Computed values

compound  space group  functional  E_mix (ref. AlP and GaP, both F-43m) [meV per atom]
ordered Al₀.₇₅Ga₀.₂₅P  P-43m  PBE+D3(BJ)  2.794
ordered Al₀.₅Ga₀.₅P  P-4m2  PBEsol  4.162